DFT results

NiCu2Sn2 [P-6m2, No. 187], in the PdCu2Sn2 lattice by r²SCAN (remark: without LO-TO splitting) → ω_max(Γ) 194 cm⁻¹
FrYSe2 [R-3m, No. 166], +0.8% uniaxial strain parallel to [11-20] by HSE → mean strain normal to the load axis -0.186 %
Mo2Ge [P4/nmm, No. 129] by DFT-LDA → mean atomic volume 15.0 Å3/atom
RhSn2 [I4/mcm, No. 140] by r²SCAN → near-Fermi-level density of states (DOS, window half-width ≈ 0.2 eV) 0.380 states/eV per atom
Ga4NP2As [P-4m2, No. 115] by GGA-PBEsol → mean atomic volume 18.1 Å3/atom
Ca2FeWO6 [Fm-3m, No. 225] by LAK (remark: doubtful: the run may have ended in a false, metastable or unconverged electronic or spin state) → near-Fermi-level density of states (DOS, window half-width ≈ 0.2 eV) 0.565 states/eV per atom, spin polarization near the Fermi level -33.01 %, largest single-site spin moment (m_max) 1.715 μ_B
Pd6Ge2Si [P-62m], on the lattice of Ni6Ge2Si by GGA-PBEsol → average nearest-neighbor distance 2.344 Å, first-shell ⟨d⟩ at the Pd site 2.526 Å
NaMgAs [F-43m, No. 216] by PET-OMAD-S+D3(BJ) (machine-learned potential) → E_f -0.54 eV/atom